[r2SCAN] IrCo₂Nb (space group Ama2): heat of formation = -0.3 eV per atom
[r2SCAN] Cu₂NaO₂ (space group Pnma): heat of formation = -1.0 eV per atom